First-principles data

bare monoclinic-phase HfO$_{2}$ (001) substrate, surface Hf atom (bonded to 4 O, and to O of the adsorbate; 0.9 Å below the adsorbate-free surface's top heavy atom) beside reacted HCOOH (split into CHO2 (on Hf) and H (on O)), at a coverage of 0.95/nm² by PBEsol ΔSCF on r2SCAN+rVV10 geometries (remark: its lab check passed, but had no case like this; the surface is metastable, as it has a lower form; other products may be lower; less sure for a transition metal in a compound) → Hf 4f7/2 BE shift from the substrate signal 0.15 eV